First-principles data

At the ωB97X-D3(BJ) level, the transition state of the gas-phase addition MoO2(acac)2 + Si2H6 → MoO(SiH3O)(SiH3)(acac)2 (singlet path; acac: acetylacetonate) shows a magnitude of the imaginary frequency of 272 cm-1, a Mo-Si distance (additional bond between the two reactants) of 2.85 Å, a Mo-Si Mayer bond order (additional bond between the two reactants) of 0.34 and a total Hirshfeld charge on the first reactant's atoms of 0.15 e.
According to r²SCAN, Br on O's site in bixbyite In2O3 (Ia-3) (net spin 0 μB at charge +3 and 1 μB at charge +2) (remark: one charge would lose its carrier to a band; the carrier changes its orbital on the way; the host also self-traps holes; from an extrapolated curve; such barriers missed their lab check, and real ones can be far lower) has a classical capture barrier from the configuration-coordinate curves (hole capture at charge +2) of 0.77 eV and a Marcus capture barrier (hole capture at charge +2) of 0.79 eV.
According to r2SCAN+rVV10, antipolar orthorhombic ZrO₂ (Pbca) with 3.12% of the cations replaced by La and 1.56% of the anions by Cl (stress-free, one quasi-random Zr31LaO63Cl cell) has a volume per cation site of 34.27 Å³.
According to ωB97M-V//r2SCAN+rVV10, the reaction NH3(g) + CH3* → NH2* + CH4(g) (exchange with a surface group; the molecule's H atom bonds to the surface group's C atom, and the rest of the molecule stays on the surface) at a surface Sc atom next to N on otherwise clean GaN(10-10) (a neighbouring N bears H, 1.32 nm² cell) (remark: not checked against measurements) has an adsorption energy before reaction (negative if bound) of -1.72 eV, a reaction energy (from the separated reactants to the separated products) of -1.94 eV, a reaction energy (from the separated reactants to the adsorbed products, before desorption) of -2.33 eV and a desorption energy of the gaseous product of 0.39 eV.
According to r2SCAN+rVV10//rev-vdW-DF2, CuI* → Cu* + I* on θ-CuAl₂(001) (Al-terminated) with 6.2 C₂H₅/nm² preadsorbed (1.46 nm² cell) (remark: the same calculation in rev-vdW-DF2 missed its lab check on clean surfaces' barriers; the layer has a lower arrangement that the search missed; the barrier may be too high, as the path starts above the reactants' lowest state; the saddle has no imaginary mode on a rigid slab; the surface itself rearranges) has an energy of the transition state relative to the gas-phase reactant of -2.24 eV and an energy of the transition state less that on the clean surface, both relative to the gas of 1.15 eV.
According to harmonic transition-state theory on optB88-vdW//rev-vdW-DF2, WOCl₄* dissociation to WCl₄* + O* over O-precovered (12.1 nm⁻²), Si-terminated tetragonal WSi₂(112) (1.24 nm² cell) (remark: the same calculation in rev-vdW-DF2 missed its lab check on clean surfaces' barriers; the surface itself rearranges; it may split as it lands; the barrier may be far too high, as the path may not begin at the reactant's lowest pose; the layer rearranges into a higher form than its reference, and a lower one may exist; may include a further rebuilding of the surface; may be too fast, as any rise to the separated fragments isn't counted) has a log10 of the forward rate constant in s⁻¹ (200 °C) of -13.1, a log10 of the forward rate constant in s⁻¹ (300 °C) of -8.8 and a log10 of the forward rate constant in s⁻¹ (400 °C) of -5.8.
At the r2SCAN on HSE06 geometries level, Y replacing Ge (YGe) in rutile GeO₂ (P4₂/mnm, tetragonal) (charge 0, spin 1/2, about Cs symmetry, nucleus: O with 3 Ge at 1.88 to 1.93 Å, 2.58 Å from the atom with the most spin, mean of 2 alike) (remark: in a test radical the isotropic part was over 25% off the all-electron value) shows an isotropic ¹⁷O hyperfine coupling a of -7.51 MHz and an axial ¹⁷O hyperfine coupling b (A∥ = a + 2b) of -9.00 MHz.
According to ωB97M-V//ωB97X-D3(BJ), gaseous MnCp(CO)2(NCMe) (name: (acetonitrile)dicarbonyl(cyclopentadienyl)manganese) has a Mn 3d share of the orbital emptied by vertical ionization of 75 %, a C 2p share of the orbital emptied by vertical ionization of 18 %, a O 2p share of the orbital emptied by vertical ionization of 5 % and a root-mean-square radius of the orbital emptied by vertical ionization of 1.5 Å.
According to harmonic transition-state theory on r2SCAN+rVV10//rev-vdW-DF2, the reaction Ir(CH2CHCH2)(CO)3* → Ir(CH2CCH2)(CO)3* + H* on Ir(211) precovered with 7.7 CO per nm² (1.82 nm² cell) (remark: the same calculation in rev-vdW-DF2 missed its lab check on clean surfaces' barriers; an adsorbed state may be short-lived; it may split as it lands; may be too fast, as any rise to the separated fragments isn't counted) has a log10 of the forward rate constant in s⁻¹ (200 °C) of 12.9, a log10 of the forward rate constant in s⁻¹ (300 °C) of 13.1 and a log10 of the forward rate constant in s⁻¹ (400 °C) of 13.1.
At the r2SCAN ΔSCF level, an O atom (neighbours In at 2.04 Å (which has 6 O), In at 2.07 Å (5 O), In at 2.18 Å (6 O)) in amorphous mixed oxide of indium, gallium and zinc in the atomic proportions 4:1:1 (defect-free, quenched sample 6) (remark: not checked against measurements; a learned potential made the glass) shows a core-level O 1s binding-energy shift (relative to its element's mean in the defect-free film) of -0.32 eV.
At the HSE level, Te replacing S (TeS) in CdI2-type HfS₂ shows a transition level above valence band (+4/0) of 0.37 eV and a transition level below conduction band (+4/0) of 1.49 eV.
At the r²SCAN level, a Zn atom (bonded to 4 O; 2.44 Å from the defect) at interstitial H (charge +1; as a hydroxyl; nearest metals Zn at 2.4 Å, In at 2.5 Å, Zn at 2.6 Å, Ga at 2.8 Å and Zn at 3.5 Å) in amorphous mixed oxide of indium, gallium and zinc in the atomic proportions 1:3:2 (remark: not checked against measurements; a learned potential made the glass; without the cell's charged background, about 0.2 eV higher per unit of positive charge; with the core hole its sign may differ) shows an initial-state Zn 1s binding-energy shift (relative to its element's mean in the defect-free film) of 0.07 eV and an initial-state Zn 1s binding-energy shift (relative to the same atom without the defect) of 0.45 eV.
According to RPBE//rev-vdW-DF2, the reaction Mo(N(CH3)2)4* → Mo(CH3NCH2)(N(CH3)2)3* + H* on Si-terminated tetragonal MoSi2(112) precovered with 3.6 N(CH3)2 per nm² (1.65 nm² cell) has an energy of the transition state relative to the gas-phase reactant of 2.30 eV.
According to rev-vdW-DF2, Si₂Cl₆* → 2 SiCl₃* at the Ni/Si-terminated NiSi(111) surface covered beforehand by 1.7 CH₂CHCH₂ per square nanometre (1.16 nm² cell) (remark: this method missed its lab check on clean surfaces' barriers; the layer rearranges into a higher form than its reference, and a lower one may exist; DFT didn't follow the whole path; the clean surface's value is doubtful; it binds differently on the clean surface) has an energy of the transition state less that on the clean surface, both relative to the gas of 0.35 eV.
According to r2SCAN+rVV10, an isolated (10-10)-oriented La₂O₃ film with 4 cation layers, taken from the hexagonal P-3m1 structure (indexed on a 3.9 × 3.9 × 6.1 Å cell, 2×1 cell, with 2 HF taken up on each face per 48 Å² cell) (remark: the same calculation in HSE06 missed its lab check; sensitive to the arrangement of H; the k-mesh can miss a band edge) has an ionisation energy (from the bulk band edge, mean of both faces) of 6.00 eV.
According to LAK on r2SCAN geometries, a Ga atom (bonded to 4 O at 1.82 to 1.87 Å) in a-InGaO (In:Ga = 1:2) (defect-free, quenched sample 8) (remark: such values missed their lab check; a learned potential made the glass; the sign means little, as η is near 1) has a quadrupole coupling C_Q of ⁷¹Ga of 9.2 MHz.